First-principles data

Compound, Space group, Method, Remark, Result
Sr2Y5As5, I4/mmm, r²SCAN, -, ΔE_f -1.49 eV/atom
triclinic LiCdBS3, "P1, no. 1", "r2SCAN, static, by perturbation theory", -, static Kurtz–Perry effective NLO coefficient d_KP 14.12 pm/V; largest zero-frequency second-harmonic coefficient d for co-polarized fields 22.93 pm/V
orthorhombic In3AsTe3, "Amm2, no. 38", HSE, -, calculated smallest valence-to-conduction band separation at the same k-point 0.20 eV; volumetric mass density 5.58 g/cm3
tetragonal MgPd2Sn, "P4/mmm, no. 123", r²SCAN, -, solar absorptivity of a planar surface 29 %; −ε_1/ε_2 at 633 nm 1.72; reflectivity at 633 nm 74 %; visible light transmission (VLT) at 10 nm film thickness 59 %; absolute reflectance anisotropy between polarizations at 633 nm 13 points; intermediate-to-maximum principal plasma frequency ratio 1
rhombohedral Pd4GaSi3, "R3, no. 146", r2SCAN+rVV10, -, net spin moment 0.00 μB/atom
hexagonal Sr3N, "P63/mcm, no. 193", "r2SCAN, for the best-conducting or the mean polarisation", -, E_pl of the lowest plasmon mode (best-conducting or average polarization) 1.83 eV
Ra2YSbO6, Fm-3m, r2SCAN+rVV10, -, ΔE_f -2.97 eV/atom
Ba2PbO3, Cm, HSE, -, calculated smallest valence-to-conduction band separation at the same k-point 3.70 eV
tetragonal LuRh2As2, "I4/mmm, no. 139", r²SCAN, -, ΔE_f -0.79 eV/atom
rhombohedral BaHf(BO3)2, "R-3, no. 148", "r2SCAN, of the electrons alone, at long wavelengths", -, birefringence 0.136; optical index n 1.794
KLu2F7, Cmmm, r2SCAN+rVV10, without LO-TO splitting, maximum zone-center phonon frequency (no LO-TO splitting) 548 cm-1
tetragonal SrGa2Se4, "I422, no. 97", r²SCAN, -, net spin moment 0.00 μB/atom